First-principles data

compound & symmetry & functional & result \\
\hline
FeRuRhGa & F-43m & r2SCAN & occupation n_4s per Ga atom 1.1; E$_F$-referenced center of mass of the occupied Ga 4s partial DOS -7.28 eV; occupation n_4p per Ga atom 2.3; E$_F$-referenced center of mass of the occupied Ga 4p partial DOS -3.75 eV \\
La$_4$OS$_4$Cl$_2$ & Cmc2$_1$ & r2SCAN & electron effective mass m$_n$* (density of states) 2.5 m₀; conduction band effective density of states N$_c$ at room temperature 1e+20 per cm³; energy separation to the next conduction band 0.00 eV; valence-band hole effective mass 3.5 m₀; m$_h$* (DOS) 7.3 m₀; effective density of states in the valence band at room temperature 4.9e+20 per cm³ \\
C$_{12}$H$_{11}$HgI$_2$N$_3$O$_2$ & P-1 & r2SCAN+rVV10 & computed E$_g$ 1.81 eV \\
ZrRu$_6$Al$_5$ & Immm & r2SCAN & average imaginary part of the interband relative permittivity (800–2500 nm) 33 \\
EuZrSe$_3$ & Pnma & HSE06 & computed E$_g$ 0.59 eV \\
Zr$_{12}$In$_3$Bi & Pmmm & r2SCAN & ΔE$_f$ -0.28 eV per atom \\
La$_3$Cu$_2$AmO$_8$ & P4mm & r2SCAN+U & g(E$_F$) 0.32 per eV per atom \\
Rb$_2$CaI$_2$Br$_2$ & I4/mmm & r2SCAN+rVV10 & occupation n_4p per Rb atom 6.0; rubidium 4p band centre (filled states only, valence band top at zero) -9.68 eV; occupation n_5p per I atom 5.7; iodine 5p band centre (filled states only, valence band top at zero) -0.48 eV; occupation n_4p per Br atom 5.8; bromine 4p band centre (filled states only, valence band top at zero) -1.95 eV \\
MgAuZn & P6$_3$/mmc & r2SCAN & unscreened plasma frequency 7.73 eV; root-mean-square Fermi velocity 12.1 ×10⁵ m/s; ρλ 10.3 ×10⁻¹⁶ Ω m²; lowest free-carrier plasma energy 6.98 eV; largest principal value of ω$_p$ 8.08 eV; product of bulk resistivity and mean free path (ρ$_{0λ}$) along the optimal axis 9.51 ×10⁻¹⁶ Ω m² \\
Ni$_9$Cu$_2$Ga & P4/mmm & r2SCAN & site-resolved magnetic moment (Cu) 0.03 μ_B \\
Sr2YMn3O8 & P4/mmm & r2SCAN+U & avg. Bader charge (Sr) 1.62 e; avg. Bader charge (Y) 2.24 e; avg. Bader charge (Mn) 1.74 e; avg. Bader charge (O) -1.34 e \\
P21/c clinopyroxene LiScSi$_2$O$_6$ & - & HSE06 & computed E$_g$ 7.06 eV \\
Li$_3$V$_2$O$_2$(PO$_4$)$_2$ & P-1 & r2SCAN+U & V/N 10.0 A^3/atom \\
Tl$_2$HgSnCl$_4$ & C2/m & r2SCAN+rVV10 & computed minimum vertical gap between the valence and conduction bands 2.10 eV; computed E$_g$^SOC 1.70 eV \\
HfMn$_4$Ge$_6$ & Fmm2 & r2SCAN & V/N 15.9 A^3/atom \\
MnPt$_2$Au & P4/mmm & r2SCAN & modulus of elasticity in shear 68.7 GPa; Young modulus 184 GPa; Poisson's ratio σ 0.34; density 17.1 g/cm3; K 196 GPa; universal anisotropy index A^U 0.54 \\
C$_6$H$_{13}$InO$_3$ & P1 & HSE06 & computed minimum vertical gap between the valence and conduction bands 5.30 eV; computed E$_g$^SOC 5.25 eV \\
LaYMgZn & F-43m & r2SCAN & V/N 26.8 A^3/atom \\
C$_8$H$_2$Cl$_5$N & P2$_1$/m & r2SCAN+rVV10 shifted to the HSE06 gap & index of refraction along b at a wavelength of 589 nm 1.66; refractive index at 589 nm in a direction 45° from the a axis 2.00; refractive index at 37° from [001] at a wavelength of 589 nm 2.08 \\
Cu2PdIn & F-43m & r2SCAN & 400–700 nm absorption cross section per volume of a sphere in water in the small-particle limit 40 μm²/μm³; 700–1350 nm absorption cross section per volume of a sphere in water in the small-particle limit 0.78 μm²/μm³ \\
Ba$_2$MgIn$_3$Ge$_4$ & P-4m2 & r2SCAN & first-neighbor distance r(In–Ge) 2.71 Å; first-neighbor distance r(Mg–Ge) 2.83 Å; first-neighbor distance r(Ba–Ge) 3.55 Å \\
Zr4GaGe3 & Pm & r2SCAN & ε′(633 nm) 3.4; imaginary part of the dielectric function at 633 nm 18 \\
AuIn & Pnma & r2SCAN & unscreened plasma frequency 6.89 eV; root-mean-square Fermi velocity 11.5 ×10⁵ m/s; ρλ 12.5 ×10⁻¹⁶ Ω m²; lowest free-carrier plasma energy 6.02 eV; largest principal value of ω$_p$ 7.53 eV; product of bulk resistivity and mean free path (ρ$_{0λ}$) along the optimal axis 10.7 ×10⁻¹⁶ Ω m² \\
Bi$_2$InO$_6$ & P321 & r2SCAN & width of the photon-energy range with hyperbolic dispersion 0.17 eV; average imaginary part of the interband relative permittivity (800–2500 nm) 0.50 \\